{"compound": "AlGaAsSb", "space_group": "R3m, #160", "system": "-3% (0001) biaxial strain, out-of-plane dimension fixed", "method": "hybrid DFT (HSE06)", "calculated band gap [eV]": 0.4}
{"compound": "InGa5As6 (indium gallium arsenide)", "space_group": "P3m1, #156", "system": "constrained to the InGa5P6 lattice", "method": "DFT (r2SCAN)", "lowest optical phonon frequency at Γ (imaginary shown as negative) [cm⁻¹]": 28.65}